Simulation summary

We ran DFT (LDA) on Fe5GaSi2 (I4/mmm) (remark: without LO-TO splitting) and found that its top zone-centre optical mode is 391 cm^-1. When Br4 C4 S3 (P-1) (using the C4Cl4S3 cell parameters) is calculated with r²SCAN+D3(BJ) (remark: without LO-TO splitting), the top zone-centre optical mode is 1415 cm^-1.